First-principles data

[HSE06] Hf2TiInC (space group P4/mmm): density of electronic states g(E) within roughly 0.2 eV on either side of the Fermi level = 0.541 states/eV per atom
[LDA] AlTi (space group Cmme): density of electronic states g(E) within roughly 0.2 eV on either side of the Fermi level = 0.890 states/eV per atom, average Fermi velocity = 2.722 10⁵ m/s
[AM05+SOC] MgZnSn (space group F-43m): density of electronic states g(E) within roughly 0.2 eV on either side of the Fermi level = 0.234 states/eV per atom, average Fermi velocity = 8.730 10⁵ m/s
[HSE06] RePt5 (space group Cmmm): density of electronic states g(E) within roughly 0.2 eV on either side of the Fermi level = 0.777 states/eV per atom
[r²SCAN] Ti3TaIn2 (space group P4/mmm): density of electronic states g(E) within roughly 0.2 eV on either side of the Fermi level = 0.627 states/eV per atom
[r2SCAN+rVV10+SOC] NbF4 (space group I4/mmm): density of electronic states g(E) within roughly 0.2 eV on either side of the Fermi level = 0.450 states/eV per atom
[LDA] GeV2C2Sn (space group P3m1) (remark: doubtful: the cells may be in different spin or electronic states, so their differences needn't come from the stated change): density of electronic states g(E) within roughly 0.2 eV on either side of the Fermi level = 0.911 states/eV per atom, electron spin polarization in an energy window around EF = -16.35 %, highest spin moment of any atom = 0.947 Bohr magnetons
[LDA] BSb (boron antimonide) (space group R-3m): density of electronic states g(E) within roughly 0.2 eV on either side of the Fermi level = 0.066 states/eV per atom